First-principles data

1. Co$_9$MnSi$_2$Tm$_5$Zr (R3m): DFT-r2SCAN mass per unit volume 9.64 g/cm³, E$_{compound}$ − E$_{competing}$ phases 51 meV atom⁻¹, density of states at the Fermi level 0.59 per eV per atom
2. Ba2Mg3O5 (Cmc21): r²SCAN+rVV10 mass per unit volume 4.95 g/cm³, E$_{compound}$ − E$_{competing}$ phases 48 meV atom⁻¹, cohesive energy of the solid 5.31 eV per atom
3. AlTiTaN$_{4}$ (Pnma): DFT-r2SCAN mass per unit volume 6.78 g/cm³, E$_{compound}$ − E$_{competing}$ phases 148 meV atom⁻¹, cohesive energy of the solid 6.43 eV per atom
4. MgAl2Se4 (Cmmm): r²SCAN+rVV10 mass per unit volume 4.01 g/cm³, E$_{compound}$ − E$_{competing}$ phases 39 meV atom⁻¹, cohesive energy of the solid 3.99 eV per atom
5. Zr$_{2}$Mo$_{6}$N$_{3}$ (Pmma): DFT-r2SCAN mass per unit volume 8.97 g/cm³, E$_{compound}$ − E$_{competing}$ phases 127 meV atom⁻¹, cohesive energy of the solid 6.11 eV per atom, density of states at the Fermi level 0.41 per eV per atom
6. Sr$_{2}$TeO$_{5}$ (I-4): DFT-r2SCAN mass per unit volume 4.89 g/cm³, E$_{compound}$ − E$_{competing}$ phases 179 meV atom⁻¹, cohesive energy of the solid 4.66 eV per atom
7. cubic Na$_{3}$PSe$_{4}$: DFT-r2SCAN mass per unit volume 3.56 g/cm³, E$_{compound}$ − E$_{competing}$ phases -20 meV atom⁻¹, cohesive energy of the solid 3.01 eV per atom
8. Ba$_{3}$IrO$_{6}$ (R-3): DFT-r2SCAN mass per unit volume 6.57 g/cm³, cohesive energy of the solid 5.24 eV per atom